First-principles data

Q: What does DD-r²SCAN give for vanadium (V, which isn't a vacancy) on Hf's site in monoclinic HfO2 (space group P21/c) (net spin 0 μB at charge +1 and 1 μB at charge 0)?
A: The transition level ε(0/+1) measured from the VBM is 1.84 eV and the transition level ε(0/+1) measured down from the CBM is 4.74 eV.